Computed values

DFT-HSE06 gives a complex of a nitrogen-on-oxygen substitution and a fluorine-on-oxygen substitution (NO–FO) in m-HfO2 (ground-state structure at each charge state q) (remark: not checked against measurements) a formation energy change ΔE_form of the defect in charge state 0 for a -1.5% hydrostatic change in cell volume of 41 meV, a formation energy change ΔE_form of the defect in charge state 0 for a +1.5% hydrostatic change in cell volume of -34 meV, an E_form(ε_biax = -2%) − E_form(ε_biax = 0), (001) plane, q = 0 of 75 meV, an E_form(ε_biax = +2%) − E_form(ε_biax = 0), (001) plane, q = 0 of -72 meV, a strain-induced shift in formation energy for charge state q = 0, uniaxial stress along [100], ε = -1% of 24 meV and a strain-induced shift in formation energy for charge state q = 0, uniaxial stress along [100], ε = +1% of -24 meV. DFT-HSE06 predicts that a lead-on-zirconium substitution (PbZr) in m-ZrO2 (ground-state structure at each charge state q) (remark: the supercell may bias an open shell's anisotropy; not checked against measurements) has a hydrostatic strain-induced shift in formation energy for charge state q = +1 at ΔV/V = -1.5%, with E_F at the valence band maximum of 91 meV, a hydrostatic strain-induced shift in formation energy for charge state q = +1 at ΔV/V = +1.5%, with E_F at the valence band maximum of -98 meV, a formation energy at -2% (001) biaxial strain relative to the unstrained crystal, charge state +1, Fermi level at the valence band maximum of 26 meV, a formation energy at +2% (001) biaxial strain relative to the unstrained crystal, charge state +1, Fermi level at the valence band maximum of -123 meV, a formation energy relative to the unstrained crystal at -1% strain under [100] uniaxial stress, charge +1, Fermi energy at the valence band edge of 9 meV and a formation energy relative to the unstrained crystal at +1% strain under [100] uniaxial stress, charge +1, Fermi energy at the valence band edge of -16 meV. DFT-PBEsol predicts that a molybdenum-on-aluminum substitution (MoAl) in B2 NiAl [Pm-3m, No. 221] (remark: not checked against measurements) has a formation energy change ΔE_form for a -1.5% hydrostatic change in cell volume of 71 meV, a formation energy change ΔE_form for a +1.5% hydrostatic change in cell volume of -66 meV, a formation energy relative to the unstrained crystal at -2% biaxial strain in the (001) plane of 48 meV, a formation energy relative to the unstrained crystal at +2% biaxial strain in the (001) plane of -76 meV, a change in defect formation energy at -1% strain under uniaxial stress along [100] of 9 meV and a change in defect formation energy at +1% strain under uniaxial stress along [100] of -10 meV. DFT-HSE06 predicts that a tin-on-gallium substitution (SnGa) in beta-Ga2O3 [C2/m, No. 12] (ground-state structure at each charge state q) (remark: not checked against measurements) has a hydrostatic strain-induced shift in formation energy for charge state q = +1 at ΔV/V = -1.5%, with E_F at the valence band maximum of 107 meV, a hydrostatic strain-induced shift in formation energy for charge state q = +1 at ΔV/V = +1.5%, with E_F at the valence band maximum of -104 meV, a formation energy at -2% (001) biaxial strain relative to the unstrained crystal, charge state +1, Fermi level at the valence band maximum of 198 meV, a formation energy at +2% (001) biaxial strain relative to the unstrained crystal, charge state +1, Fermi level at the valence band maximum of -98 meV, a formation energy relative to the unstrained crystal at -1% strain under [100] uniaxial stress, charge +1, Fermi energy at the valence band edge of 14 meV and a formation energy relative to the unstrained crystal at +1% strain under [100] uniaxial stress, charge +1, Fermi energy at the valence band edge of -13 meV. DFT-HSE06 predicts that a complex of a vacant silicon site and a phosphorus-on-silicon substitution (VSi–PSi) in beta-Si3N4 [P63/m, No. 176] (ground-state structure at each charge state q) (remark: not checked against measurements) has a hydrostatic strain-induced shift in formation energy for charge state q = -3 at ΔV/V = -1.5%, with E_F at the valence band maximum of 69 meV, a hydrostatic strain-induced shift in formation energy for charge state q = -3 at ΔV/V = +1.5%, with E_F at the valence band maximum of -92 meV, a formation energy at -2% (001) biaxial strain relative to the unstrained crystal, charge state -3, Fermi level at the valence band maximum of 47 meV, a formation energy at +2% (001) biaxial strain relative to the unstrained crystal, charge state -3, Fermi level at the valence band maximum of -270 meV, a change in defect formation energy at -1% strain under uniaxial stress along [100] for charge state -3, most favorable orientation, Fermi level at the VBM of -111 meV and a change in defect formation energy at +1% strain under uniaxial stress along [100] for charge state -3, most favorable orientation, Fermi level at the VBM of -147 meV. DFT-HSE06 predicts that a complex of an oxygen interstitial and a fluorine-on-carbon substitution (O_i–F_C) in 4H-SiC [P63mc, No. 186] (ground-state structure at each charge state q) (remark: not checked against measurements) has a formation energy change ΔE_form of the defect in charge state 0 for a -1.5% hydrostatic change in cell volume of 226 meV, a formation energy change ΔE_form of the defect in charge state 0 for a +1.5% hydrostatic change in cell volume of -220 meV, an E_form(ε_biax = -2%) − E_form(ε_biax = 0), (001) plane, q = 0 of 576 meV, an E_form(ε_biax = +2%) − E_form(ε_biax = 0), (001) plane, q = 0 of -634 meV, a change in defect formation energy at -1% strain under uniaxial stress along [100] for charge state 0, most favorable orientation of 86 meV and a change in defect formation energy at +1% strain under uniaxial stress along [100] for charge state 0, most favorable orientation of -142 meV. DFT-HSE06 predicts that Sn on Si's site next to interstitial C in diamond cubic Si [Fd-3m] (in its lowest form at each charge) has a hydrostatic strain-induced shift in formation energy for charge state q = +1 at ΔV/V = -1.5%, with E_F at the valence band maximum of 189 meV, a hydrostatic strain-induced shift in formation energy for charge state q = +1 at ΔV/V = +1.5%, with E_F at the valence band maximum of -185 meV, a formation energy relative to the unstrained crystal at -2% biaxial strain in the (001) plane, most stable orientation, defect charge +1, Fermi energy at the valence band edge of 80 meV, a formation energy relative to the unstrained crystal at +2% biaxial strain in the (001) plane, most stable orientation, defect charge +1, Fermi energy at the valence band edge of -311 meV, a change in defect formation energy at -1% strain under uniaxial stress along [110] for charge state +1, most favorable orientation, Fermi level at the VBM of 10 meV and a change in defect formation energy at +1% strain under uniaxial stress along [110] for charge state +1, most favorable orientation, Fermi level at the VBM of -108 meV. DFT-HSE06 gives Al on Ga's site next to interstitial F in InGaZnO4 [P2/m] (with its cations ordered, in its lowest form at each charge) (remark: the supercell may bias an open shell's anisotropy; not checked against measurements) a formation energy change ΔE_form of the defect in charge state 0 for a -1.5% hydrostatic change in cell volume of 109 meV, a formation energy change ΔE_form of the defect in charge state 0 for a +1.5% hydrostatic change in cell volume of -113 meV, an E_form(ε_biax = -2%) − E_form(ε_biax = 0), (001) plane, q = 0 of 391 meV, an E_form(ε_biax = +2%) − E_form(ε_biax = 0), (001) plane, q = 0 of -371 meV, a strain-induced shift in formation energy for charge state q = 0, uniaxial stress along [100], ε = -1% of 57 meV and a strain-induced shift in formation energy for charge state q = 0, uniaxial stress along [100], ε = +1% of -54 meV.